Formula & Space group & Case & Theory & Remark & Result \\
\hline
Sc2SiSe & R-3m & neutral Se vacancy, Se-rich & r²SCAN+rVV10 & - & defect formation energy 4.7 eV \\
trigonal Bi$_{4}$Pt$_{3}$Te$_{2}$ & P31m & - & RPBE & on (0001) & areal double-layer capacitance C$_{dl}$ from DFT-RPBE 18.3 μF/cm²; DFT-RPBE potential of zero charge (pzc) -0.78 V \\
orthorhombic Ta$_{2}$Ge(210) slab & Pnma & - & r2SCAN meta-GGA & - & surface energy σ 2.1 J/m^2 \\
hexagonal Ta$_{3}$RhS$_{6}$ & P6$_{3}$22 & - & r²SCAN+rVV10 & - & theoretical density 8.15 g/cc; energy relative to competing phases -34 meV per atom; cohesive energy (E$_{coh}$) 6.10 eV per atom; D(E$_{F}$) 0.32 per eV per atom \\
monoclinic Ru$_{16}$Bi$_{7}$AsO$_{48}$ & Cm & - & r2SCAN meta-GGA & - & shear modulus G 57 GPa; modulus of elasticity 149 GPa \\
Cd$_2$Dy$_2$Ru & #139 & - & r2SCAN meta-GGA & - & E$_{f}$ -0.4 eV per atom \\
orthorhombic PtZr$_{3}$C & Cmcm & - & r²SCAN+rVV10 & - & shear modulus G 82 GPa; modulus of elasticity 212 GPa \\
orthorhombic SnTiO$_{4}$ & Cmmm & Ga$_\text{Ti}$ & r²SCAN, against HSE06's band edges & - & acceptor ionization energy ΔE$_{A}$ from the valence band edge 0.63 eV; deepest defect level measured from the nearest band edge 0.63 eV \\
CuSeO3 & P-1 & - & r2SCAN meta-GGA & - & shear modulus G 18 GPa; modulus of elasticity 43 GPa \\
cubic ordered Mg$_{0.75}$Zn$_{0.25}$S & P$\bar{4}$3m & - & HSE06 hybrid DFT & - & calculated VBM–CBM gap 4.2 eV \\
orthorhombic CoNbB$_{3}$ & Cmcm & - & r2SCAN meta-GGA & - & B$_{0}$ 302 GPa \\
W5Pt3 & Cmmm & - & r2SCAN meta-GGA & - & B$_{0}$ 319 GPa \\
tetragonal Zr$_{3}$MgBa$_{2}$O$_{9}$ & P4/mmm & - & HSE06 hybrid DFT & - & calculated minimum vertical gap between the valence and conduction bands 4.32 eV \\
rhombohedral Bi$_{2}$TeS$_{2}$ & R3m & - & HSE06 hybrid DFT & - & calculated minimum vertical gap between the valence and conduction bands 1.21 eV; bandgap calculated with spin–orbit coupling (SOC) 0.37 eV \\
cubic Al$_{16}$Os$_{7}$Sc$_{6}$ & Fm$\bar{3}$m & - & r²SCAN+rVV10 & - & E$_{f}$ -0.6 eV per atom \\
monoclinic In$_{7}$YN$_{8}$ & Cm & - & r2SCAN meta-GGA & - & magnetic moment per atom 0.0 μB/atom \\
rhombohedral GeAs$_{2}$Se$_{4}$ & R$\bar{3}$m & - & r²SCAN+D4 & - & shear modulus G 27 GPa; modulus of elasticity 67 GPa \\
rhombohedral Pa$_{2}$CCl$_{2}$(0001) slab & R$\bar{3}$m & - & r²SCAN+D4 & - & vacuum work function 4.2 eV \\
orthorhombic SnAg$_{2}$Se$_{2}$S & Cmc2$_{1}$ & - & the study of doping limits (r²SCAN, against HSE06's band edges) & - & p-type dopability limit above the valence band edge -0.01 eV \\
tetragonal TlPt$_{5}$Si & P4/mmm & - & r2SCAN meta-GGA & - & theoretical density 17.63 g/cc; energy relative to competing phases 20 meV per atom; cohesive energy (E$_{coh}$) 5.40 eV per atom; D(E$_{F}$) 0.43 per eV per atom \\
InSn2Te3 & P-3m1 & - & r²SCAN+rVV10 & - & shear modulus G 21 GPa; modulus of elasticity 55 GPa \\
tetragonal SnGaCuS$_{4}$ & P4$_{1}$22 & - & r²SCAN+rVV10 & - & shear modulus G 40 GPa; modulus of elasticity 104 GPa \\
monoclinic SnGe$_{2}$O$_{6}$ & C2/c & - & evGW0 from r²SCAN & - & smallest direct gap from eigenvalue self-consistent GW0 5.63 eV \\
Li4LaPd2 & P42/mnm & - & r2SCAN meta-GGA & - & B$_{0}$ 41 GPa \\